Simulation summary

trigonal Cd₃Zn₃S₅Se (P3m1, No. 156) was studied in PET-OMAD-S (machine-learned potential), where its volume equals 22.4 Å³/atom.
InAl4P3As2 (R3m) (at 1.5 GPa) was studied in HSE06, where its volume equals 22.1 Å³/atom.